Computed values

We ran r2SCAN on r2SCAN+rVV10 geometries on one Ar atom in CH2-bridged OSG (SiCOH) with CH2 at 25% of the bridging sites (modeled as Si32C16O48H32) (remark: not checked against measurements; the glass is a bond-switching model) and found that its solution energy at the most stable site (relative to the free gas, negative if bound, median of 5 cells) is -0.08 eV. When a C atom (bonded to H and 2 C, and to Mo of the surface; C-C 1.44 to 1.46 Å, C-surface Mo 2.20 Å; one of 3 alike) of intact adsorbed PhSH on bare Mo(110) slab (areal coverage of 0.89 per square nanometer) is calculated with r2SCAN ΔSCF on r2SCAN+rVV10 geometries (remark: its lab check passed, but had no case like this; at best metastable, as a reacted form is lower), the C 1s core-level binding energy relative to E_F (calibrated against one experimental peak) is 284.07 eV. When Br on O's site in alpha-quartz SiO2 (P3221) is calculated with DD-RSH-CAM (remark: a charge may not be stable; the host's gap may be too wide; this method missed its lab check), the (+/0) donor level above the valence band is 7.55 eV, the (+/0) donor level below the conduction band is 3.37 eV, the (0/-) acceptor level above the valence band is 7.78 eV and the (0/-) acceptor level below the conduction band is 3.14 eV. When lanthanum- and chlorine-doped TiO2 anatase (2 La in place of titanium and 2 Cl in place of oxygen in 8 formula units) (most stable configuration found, cell and ions fully relaxed, P-1 symmetry, ideal anatase axes (a ≤ b)) is calculated with DFT (PBEsol) (remark: the same calculation in PBEsol on the r2SCAN+rVV10 structure missed its lab check; the anatase cell is probably only metastable; the anatase cell is partly reconstructed), the ε_∞ along a is 4.96, the ε_∞ along b is 5.02 and the high-frequency dielectric constant along c is 5.08. We ran r2SCAN-D4//ωB97X-D3(BJ) on the gas-phase dissociation SnCl3(NHtBu) → SnCl3 + NHtBu (remark: not checked against measurements) and found that its bond strength (BDE, 0 K) is 2.59 eV. When the reaction HfH2* + F* + H2(g) → HfH3* + HF(g) at a top Hf atom (originally bonded to 6 F) on HfF4(100) surface (periodic surface cell, 1.52 nm² in area) is calculated with RPBE//r2SCAN+rVV10 (remark: not checked against measurements), the energy change on ligand uptake is 1.79 eV. When the reaction GeH4(g) + Cl* → H* + GeH3Cl(g) (exchange with a surface group; the two bonds swap partners) at a surface Si atom on Cl-covered Si(110) (1.25 nm² cell) is calculated with ωB97M-V//r2SCAN+rVV10 with a CCSD(T) cluster correction (remark: not checked against measurements; includes the strain of a crowded layer), the barrier height referenced to the adsorbed state is 2.53 eV, the E_TS − E(separated reactants) is 2.34 eV, the barrier for the back reaction of the adsorbed products is 2.83 eV and the effective energy barrier including the desorption step (largest climb from any state to any later state) is 2.53 eV. When the reaction [C4H9S]* + HfCl4 → Cl* + [C4H9S]HfCl3 at a full inhibitor layer of butanethiol (bound by BuSH → C4H9S* + ½ H2; 5.7 per nm²) on Ru(0001) (clean surface) (at a gas pressure of 10 Pa, in a 1.57 nm² simulation cell) is calculated with transition-state theory on rev-vdW-DF2//r2SCAN+rVV10 (remark: not checked against measurements; from a constrained structure, not a true saddle; the separated products may be too high; the top may be a constrained point on the way into the layer; with estimated vibrations), the log10(net TOF / s⁻¹) at 150 °C, without competing reactions is -28.0, the log10(net TOF / s⁻¹) at 250 °C, without competing reactions is -22.6 and the log10(net TOF / s⁻¹) at 350 °C, without competing reactions is -18.9. We ran ωB97M-V/SMD//B3LYP-D4 with no outer waters on aqueous [Fe(C5H9NO2)(OH)(H2O)4]²⁺ (octahedral, sextet, ligand bound by 1 carboxyl O, protonated at amine N; ligand, in any protonation state: L-prolinate) and found that its HOMO level is -10.881 eV, its LUMO energy (may be a diffuse state) is -1.284 eV, its implicit-solvent free energy of solvation is -788.2 kJ mol⁻¹ and its dipole moment about the center of mass is 5.55 D. When the aqueous cleavage of the Hf-O bond of Hf(OH)3-OAl(OH)2(H2O) (a cluster model of doped or mixed HfO2) by HF with H3O⁺ (3 additional explicit water molecules, 1 M preassociated etchant, incoming ligand binds to the metal first) is calculated with LC-ωPBE-D3(BJ)/SMD//B3LYP-D4 (remark: this method missed its lab check; includes the metal's uptake of water; the metal may hold too few waters; forms with a further bridge, which can be much lower, were left out), the G(reactant complex) − G(separated reactants) at 25 °C is -107.9 kJ mol⁻¹, the G(TS1) − G(separated reactants) for Hf–F formation at 25 °C is -64.9 kJ mol⁻¹, the ΔG(INT) relative to isolated reactants (bond unbroken, new metal-bound group other than H₂O, T = 25 °C) is -146.8 kJ mol⁻¹, the G(TS2) − G(separated reactants) for the Hf–O bond-breaking step at 25 °C is -106.1 kJ mol⁻¹ and the Gibbs free energy of the product complex relative to the separated reactants at 25 °C is -139.6 kJ mol⁻¹. We ran HSE06 on r2SCAN geometries on a Zn atom (bonded to 5 O; 2.91 Å from the defect) at interstitial H (charge -1; as a hydroxyl; nearest metals Zn at 2.3 Å, In at 2.6 Å, Zn at 2.9 Å, In at 2.9 Å and Ga at 2.9 Å) in reduced-density amorphous InGaZnO4 (ρ = 5.53 g cm⁻³) (remark: such values missed their lab check; a learned potential made the glass; metals trap two of the electrons, and in HSE06 such forms are almost never as stable as charge +1) and found that its C_Q (e²qQ/h) of ⁶⁷Zn is 8.4 MHz. When RhF2 on Al/Rh-terminated RhAl(110) is calculated with rev-vdW-DF2, the q_ads (Bader) is -1.26 e, the adsorbate-induced work function change, one adsorbate per 1.01 nm² is 0.01 eV and the top harmonic vibrational frequency of the adsorbed species is 441 cm-1.